Simulation summary

When the Re_Si defect in ordered Ge0.25Si0.75 in P-4m2, No. 115 (an ordered alloy, on the 1c site with 4 Si neighbours at a mean 2.36 Å) is calculated with DD-RSH-CAM, the d_min(Re–Si), q = 0 is 2.36 Å, the Re dopant offset from the lattice site at q = 0 is 0.03 Å, the d_min(Re–Si), q = -1 is 2.33 Å and the Re dopant offset from the lattice site at q = -1 is 0.02 Å.
We ran DD-RSH-CAM on the Re_C defect in 3C-SiC and found that its d_min(Re–Si), q = +3 is 2.26 Å, its Re dopant offset from the lattice site at q = +3 is 0.96 Å, its d_min(Re–Si), q = +2 is 2.23 Å, its Re dopant offset from the lattice site at q = +2 is 0.94 Å, its d_min(Re–Si), q = +1 is 2.21 Å and its Re dopant offset from the lattice site at q = +1 is 0.99 Å.
We ran r²SCAN on the Re_Si defect in Si and found that its d_min(Re–Si), q = +1 is 2.41 Å, its Re dopant offset from the lattice site at q = +1 is 0.11 Å, its d_min(Re–Si), q = 0 is 2.37 Å and its Re dopant offset from the lattice site at q = 0 is 0.08 Å.